HSEsol run on tetragonal Mg2HgZn2Te5 (#119) finished: calculated VBM–CBM gap = 1.71 eV
HSE06 run on orthorhombic Cu2Cd2SSe3 (#65) finished: calculated VBM–CBM gap = 0.00 eV